HSE06 gives a Co-for-Ga substitution in ZnGaInO4 [P2/m] (Ga and Zn ordered in rows, charge -1, spin 3/2, about Cs symmetry, nucleus: Zn with 4 O at 1.94 to 2.01 Å, 3.31 Å from the atom with the most spin, mean of 2 alike) (remark: the isotropic part lacks core polarization) an a_iso(⁶⁷Zn) of 0.78 MHz and a ⁶⁷Zn anisotropic hyperfine constant b (A∥ = a + 2b) of 0.14 MHz.